crystal & space group & system & theory & remark & result \\
\hline
OH on clean Si$_{0.5}$Ge$_{0.5}$(100)-p(2×2) with buckled dimers & - & associative (non-dissociative) adsorption at 0.82 nm⁻² & rev-vdW-DF2//r²SCAN+rVV10 & the same calculation in r2SCAN+rVV10 missed its lab check; one random arrangement of the alloy & adsorption energy E$_{ads}$ (negative = exothermic) -4.23 eV \\
a-InGaZnO (In:Ga:Zn = 2:1:1) & - & Ga atom (bonded to 5 O; 3.89 Å from the defect) at an O vacancy (charge +2; the missing O was bonded to 4 In; nearest metals In at 2.1 Å, In at 2.2 Å, In at 2.6 Å, In at 2.9 Å and In at 3.5 Å) & DFT (r2SCAN) & such values missed their lab check; a learned potential made the glass & nuclear quadrupole coupling constant C_Q of ⁷¹Ga 3.0 MHz; EFG asymmetry parameter η 0.60 \\
bare Si(100) in the p(2×2) buckled-dimer reconstruction & - & P atom (bonded to 3 H, and to Si of the surface) of intact adsorbed PH3, adsorbed at an areal density of 0.85/nm² & r²SCAN ΔSCF on r²SCAN+rVV10 geometries & its lab check passed, but had no case like this & P 2p3/2 core-electron binding energy (CEBE) from the adsorbate-free substrate's vacuum level on a scale anchored to one measured line 136.98 eV \\
a-SiO$_{2}$ (4.1 OH/nm²) & - & tetrakis(dimethylamido)hafnium adsorbed on a full inhibitor layer of 1,2,4-triazole (bound by triazole + OH* → C2H2N3* + H2O; 3.4 per nm²), 1.45 nm² surface unit cell & transition-state theory on ωB97M-V//r²SCAN+rVV10 & not checked against measurements; one patch of a glass that a learned potential made; the slab has a lower form; with estimated vibrations & Arrhenius desorption activation energy of the intact molecule at 250 °C 1.12 eV; log10(k$_{des}$/s⁻¹) for molecular desorption at 150 °C 8.5; log10(k$_{des}$/s⁻¹) for molecular desorption at 250 °C 11.0; log10(k$_{des}$/s⁻¹) for molecular desorption at 350 °C 12.8 \\
wurtzite Al0.75Sc0.25N with Ca on 2.08% of the cation sites and Si on 2.08% of the cation sites & - & stress-free, one quasi-random Al34Sc12SiCaN48 cell, single domain & DFT (LDA) & not checked against measurements & piezoelectric constant e$_{33}$ 2.38 C m⁻²; piezoelectric constant e$_{31}$ -0.74 C m⁻²; piezoelectric constant e$_{15}$ -0.33 C m⁻²; thin-film piezoelectric stress constant e31,f (clamped) -2.11 C m⁻² \\
adsorbed CH$_{3}$C(O)CC(CH$_{2}$)O on Ir(211) & - & - & r²SCAN+rVV10//rev-vdW-DF2 & the same calculation in rev-vdW-DF2 missed its lab check & formation energy referenced to gas-phase CH$_{4}$, H$_{2}$O and H$_{2}$ 4.57 eV \\
S at the coincidence interface of Cu(111) with Ti(0001) & - & substituting on the most compressed Cu site, one solute atom per 0.66 nm², matched at 4:3 surface cells, rotated by 30°, Ti strained by -0.6% and -0.6% & DFT (r2SCAN) & not checked against measurements; an idealized interface, with no sites tried inside the Ti & segregation energy ΔE$_{seg}$ from a bulk Cu substitutional site (negative if bound) -0.18 eV \\
Al(CH3)2Cl adsorbed on Rh(111) & - & - & rev-vdW-DF2 & some starts fell apart, so it may be short-lived & closest Al(ads)–Rh(surf) contact 2.45 Å; closest C(ads)–Rh(surf) contact 2.18 Å; internal Al-C bond length of the adsorbate 2.27 Å; internal Al-Cl bond length of the adsorbate 2.13 Å \\
the intermediate in the aqueous cleavage of the Si-N bond of Si(NH2)3-N(SiH3)2 (a cluster model of silicon nitride) by HF2⁻ & - & 3 further explicit waters, etchant at 1 mol/L, associative path; at this point: adduct & ωB97M-V/SMD//B3LYP-D4 & - & Wiberg bond index of the Si–N bond to the leaving group 0.64; IAO-derived charge of the silicon center 1.76 e; leaving N atom charge (IAO) -1.34 e; Wiberg index of the Si–F bond just formed 0.48 \\
AlMe2Cl adsorbed on Cu(100), with half a layer of Cl in fourfold hollows (c(2×2)) & - & associative (non-dissociative) adsorption at 0.99 nm⁻² & r²SCAN+rVV10 & - & surface distortion energy 0.02 eV; E$_{def}$(adsorbate) 0.06 eV; E$_{int}$ between the deformed adsorbate and surface -0.64 eV; E$_{ads}$,nl (nonlocal dispersion part of the adsorption energy) -0.33 eV \\
native-oxide model for ruthenium consisting of a disordered RuO$_{2}$ layer on Ru(0001) with 3.8 OH per square nanometre & - & reaction aniline → NHPh* + H* (by N-H scission), 1.57 nm² surface unit cell & optB88-vdW//r²SCAN+rVV10 & r2SCAN+rVV10 missed its lab check on barriers; its electronic state is in doubt; one patch of a glass that a learned potential made & reaction barrier from the adsorbed state 1.22 eV; transition-state energy relative to the separated reactants -0.56 eV \\
BC on Al/Ir-terminated IrAl(110) & - & - & rev-vdW-DF2 & - & net QTAIM charge on the adsorbate -1.28 e; ΔΦ upon adsorption (1 adsorbate per 1.02 nm²) 0.03 eV; highest harmonic vibrational frequency of the adsorbate 1276 cm-1 \\
freestanding (011)-oriented ZrO$_{2}$ thin film 8 cation layers thick, cut from the ferroelectric orthorhombic Pca2_1 phase & - & bulk polarization along c, 1×2 supercell, OH⁻ on the positive termination and H⁺ on the negative one, each at a coverage of 1 per 76 Å² cell & one-shot HSE06 on r²SCAN+rVV10 orbitals and geometries & not checked against measurements; includes the effect of the field from its faces' net charge; rough, as the bare film leaves this phase & H$_{2}$O adsorption energy per pair of charges placed on the faces, relative to the clean slab (negative if exothermic) 0.552 eV \\
a-InGaZnO (In:Ga:Zn = 5:1:6) & - & O atom (bonded to 1 In, 1 Ga and 2 Zn; 3.79 Å from the defect) at interstitial H (charge +1; as a hydroxyl; nearest metals Zn at 2.6 Å, Ga at 2.7 Å, Zn at 2.8 Å, Zn at 2.8 Å and In at 2.9 Å) & DFT (r2SCAN) & not checked against measurements; a learned potential made the glass; without the cell's charged background, about 0.2 eV higher per unit of positive charge; with the core hole its sign may differ & initial-state O 1s core-level shift (CLS) from the mean O binding energy in the defect-free film 0.17 eV; O 1s BE shift (initial state only, same atom, defective minus pristine) 0.15 eV \\
clean (001)-oriented C54 TiSi$_{2}$ surface & - & C atom (bonded to 3 H and C, and to Ti of the surface) of intact adsorbed C2H6, adsorbed at an areal density of 0.64/nm² & r²SCAN on r²SCAN+rVV10 geometries & the thin slab distorts; the surface is metastable, as it has a lower form & ground-state partial charge on C from Bader analysis 0.04 e; Bader charge of C with the core hole (hole charge included) -1.14 e; change in adsorbate Bader electron population from the ground state to the core-hole state (overestimates electron transfer) 0.30 \\
Ta & Im-3m & in uniaxial strain normal to (111), lateral lattice held & DFT (r2SCAN) & - & volume strain ε$_{V}$ in tension at ε = 1.2% 1.2 %; volume strain ε$_{V}$ in tension at ε = 3% 3.0 %; volume strain ε$_{V}$ in tension at ε = 6% 6.0 %; volume strain ε$_{V}$ in tension at ε = 9% 9.0 %; volume strain ε$_{V}$ in tension at ε = 12% 12.0 %; volume strain ε$_{V}$ in tension at ε = 15% 15.0 % \\
amorphous HfO2 with 6.7 F per nm² & - & reaction Hf(NMe2)3* + F* → Hf vacancy + HfF(NMe2)3(g) at a top Hf atom (originally bonded to 5 F and 1 O), 1.19 nm² cell & HSE06-D3(BJ)//r²SCAN+rVV10 & not checked against measurements; one patch of a glass that a learned potential made; the surface is metastable, as it has a lower form & energy required for desorption of the etch product 4.77 eV \\
neutral loss of OH on electron ionization of gaseous ZrCl$_{2}$(OH)$_{2}$ (products: ZrCl$_{2}$(OH)⁺ + OH + 2 e⁻) & - & - & PBE0-D3(BJ)//ωB97X-D3(BJ) & not checked against measurements & thermochemical reaction threshold ΔE(0 K) 12.60 eV \\
beta-Si$_{3}$N$_{4}$ & - & Li$_{Si}$ center, charge state -3, free-carrier scattering neglected, defect concentration 1 × 10²⁰ cm⁻³, directionally averaged & PBEsol (partly with r²SCAN force constants) + T-matrix and Boltzmann transport & the same calculation in r2SCAN missed its lab check on dopants that give free carriers; the defect's scattering is probably a little low; this method makes the pure crystal's conductivity far too high & 200 K lattice thermal conductivity 120 W/(m·K); 400 K lattice thermal conductivity 65.0 W/(m·K); 600 K lattice thermal conductivity 45.6 W/(m·K) \\
hydrogenated amorphous silicon carbonitride (SiCN:H) with 21% H (modelled as Si46N32C26H28) & - & one NH3 molecule, at one cell's bottleneck, in a ring of 7 Si, 5 C and 2 N atoms, centred 1.05 Å from the nearest atom of the undisturbed glass, closest contact H to H 1.61 Å & PBE0-D3(BJ) on r²SCAN+rVV10 geometries & not checked against measurements; the glass is a bond-switching model; for the intact gas, which may also react with the glass; one of the path's saddles is unconfirmed, so the barrier may be too low; a lower path may be missing & gas permeation barrier, taken as the maximum insertion energy along the easiest path through the glass with respect to the free gas 2.32 eV; overall diffusion barrier along the optimal minimum-energy path (MEP) through the glass, referenced to the lowest-energy site 3.26 eV \\
gaseous AlMe2(OSiMe3) & - & name: dimethyl(trimethylsiloxo)aluminium & binary-encounter-Bethe (BEB) theory on Hartree-Fock orbitals with an ωB97M-V threshold & not checked against measurements & Maxwell-averaged electron ionisation rate coefficient ⟨σv⟩ at T$_{e}$ = 2 eV 3.6e-16 m³/s; Maxwell-averaged electron ionisation rate coefficient ⟨σv⟩ at T$_{e}$ = 3 eV 3.4e-15 m³/s; Maxwell-averaged electron ionisation rate coefficient ⟨σv⟩ at T$_{e}$ = 5 eV 2.5e-14 m³/s; Maxwell-averaged electron ionisation rate coefficient ⟨σv⟩ at T$_{e}$ = 10 eV 1.4e-13 m³/s \\
hexagonal SrPt$_{3}$Al$_{2}$ & P6/mmm & r2SCAN-relaxed structure & DFT (PBEsol) & - & ballistic conductance per unit area across the (0001) plane 0.734 ×10¹⁵ S/m²; ballistic conductance per unit area across the (10$\bar{1}$0) plane 0.262 ×10¹⁵ S/m²; ballistic conductance per unit area across the (11$\bar{2}$0) plane 0.275 ×10¹⁵ S/m²; ballistic conductance per unit area across the (10$\bar{1}$1) plane 0.625 ×10¹⁵ S/m² \\
cubic Cu$_{2}$O & Pn$\bar{3}$m & (N$_{O}$–V$_{O}$) defect complex, charge -1, atom: N with 4 Cu at 1.81 Å, part of the defect & DFT (r2SCAN) & the vacancy's electrons may be shared out unevenly & ground-state q$_{Bader}$(N) -1.16 e \\
gas-phase reaction TeClI → TeCl + I & - & - & ωB97M(2)//PBE0-D3(BJ) & spin-orbit coupling is treated only roughly & bond dissociation energy at 298 K (as an enthalpy) 156.0 kJ mol⁻¹ \\